| Crystal | Symmetry | System | Method | Remark | Result |
|---|---|---|---|---|---|
| ordered W0.5Mo0.5S0.5Se1.5 | P21/m, no. 11 | under 1.5 GPa | rev-vdW-DF2 | doubtful | me* 0.76 m₀ |
| Y4SiPTe2 | Imma, no. 74 | - | r²SCAN | - | mean atomic volume 27 A^3/atom |
| ordered AlTa0.5Nb0.5O4 | Pnc2, no. 30 | under 12 GPa | PBE0@PBE | - | calculated Eg 5.8 eV |
| GeBiSbSe4 | - | ultrathin sheet | LDA | doubtful | work function Φ 5.8 eV |
| low-temperature orthorhombic NiLa2O4 | - | - | SOGGA | - | magnetization M 0.2 μ_B/atom |
| Cr2N (dichromium nitride) | P42/mnm, no. 136 | - | HSE06 | doubtful: it includes the strain energy of another functional's geometry | ΔE (vs. P-31m phase) 68.81 meV atom⁻¹ |
| CaSb | P63/mmc, no. 194 | +1.5% isotropic strain within the (0001) plane | SG4 | doubtful: the k-mesh, or the interpolation on it, may be too coarse | mean atomic volume 32 A^3/atom |
| Bi2Zn4CsAs | P4/mmm, no. 123 | - | r²SCAN | - | D(E) averaged from about 0.2 eV below to about 0.2 eV above EF 0.142 states/eV per atom |
| Zn5HgS5Se | P3m1, no. 156 | -2.4% uniaxial strain parallel to [0001] | r²SCAN | - | onset of the high-absorption region (α ≥ 10/μm) 3.481 eV; 589 nm reflectivity 20.08 %; real refractive index (589 nm) 2.617; extinction coefficient κ (λ = 589 nm) 0.124; real refractive index (193 nm) 2.449; extinction coefficient κ (λ = 193 nm) 1.840 |
| Mg8SeTe7 | Pmm2 | - | r2SCAN+D4+SOC | - | mean atomic volume 32 A^3/atom |
| Hf2ScLiO6 | R3, no. 146 | - | HSE06 | - | me* 1.52 m₀ |
| C4H10N2S4 | P21/c, no. 14 | - | LDA | doubtful: it includes the strain energy of another functional's geometry | formation energy from the elements -0.3 eV/atom |